{"formula": "TaCrIr2", "sg": "P4/mmm", "xc": "r2SCAN", "remark": "metallic, and in good metals electrons carry most of the heat", "bulk over shear modulus": 1.88, "longitudinal sound speed [km/s]": 5.19, "transverse sound speed [km/s]": 2.90, "mean sound speed [km/s]": 3.22, "Debye temperature [K]": 391, "minimum lattice thermal conductivity [W/(m K)]": 1.0}
{"formula": "BaLa2NiO5", "sg": "Immm", "xc": "r2SCAN+U", "mean Bader basin volume (Ba) [Å³]": 24.6, "mean Bader basin volume (La) [Å³]": 18.2, "mean Bader basin volume (Ni) [Å³]": 9.0, "mean Bader basin volume (O) [Å³]": 13.8}
{"formula": "LaBi3O4I4", "sg": "Amm2", "xc": "r2SCAN with spin–orbit coupling", "valence spin splitting [meV]": 15, "valence spin splitting coefficient α [eV Å]": 0.46, "conduction spin splitting [meV]": 26, "conduction spin splitting coefficient α [eV Å]": 0.72}
{"formula": "Fr2SeF6", "sg": "P-3m1", "xc": "r2SCAN shifted to the HSE06 gap", "refractive index at long wavelengths": 1.67, "electronic permittivity": 2.79, "refractive index at 589 nm": 1.70, "birefringence at long wavelengths": 0.013, "birefringence at 589 nm": 0.012, "Abbe number": 38}
{"formula": "LaBS3", "sg": "Pna21", "xc": "r2SCAN", "bulk modulus [GPa]": 55}
{"formula": "C15H20Cl2N2Ru", "sg": "P-1", "xc": "r2SCAN", "r2SCAN gap without the coupling [eV]": 2.51}
{"formula": "Ba5AuBi2O", "sg": "P4/mmm", "xc": "r2SCAN+rVV10", "reflectance (450 nm) [%]": 30, "reflectance (550 nm) [%]": 31, "reflectance (633 nm) [%]": 31, "reflectance (650 nm) [%]": 31}
{"formula": "La3Al3Si2", "sg": "Cmcm", "xc": "r2SCAN", "unscreened plasma energy of free electrons [eV]": 2.51, "least unscreened plasma energy over polarisations [eV]": 2.41, "lowest plasmon [eV]": 13.26, "sunlight absorbed by an opaque piece [%]": 48, "daylight through a 10 nm film [%]": 28, "width of hyperbolic range [eV]": 0.00}
{"formula": "Pd2PtAl2", "sg": "Cmc21", "xc": "r2SCAN", "nearest neighbours (Pd–Al) [Å]": 2.51, "nearest neighbours (Pt–Al) [Å]": 2.57}
{"formula": "Zn2AsBr", "sg": "I-42d", "xc": "r2SCAN+rVV10", "quadrupole coupling size (As) [MHz]": 0.987, "highest NQR line (As) [MHz]": 0.493, "field gradient Vzz (Br) [×10²¹ V/m²]": -0.25, "field gradient's asymmetry (Br)": 0.00, "quadrupole coupling size (Br) [MHz]": 1.87, "highest NQR line (Br) [MHz]": 0.933}
{"formula": "Tl2Zn(H2P2O7)2·2H2O", "sg": "P-1", "xc": "r2SCAN", "electron mass (at 11° from [11−1]) [m_e]": 0.82, "electron mass (at 22° from [1−1−1]) [m_e]": 1.1, "electron mass (at 8° from [101]) [m_e]": 1.6}
{"formula": "RbH3As4O12", "sg": "P1", "xc": "r2SCAN", "mean electron effective mass [electron masses]": 0.58}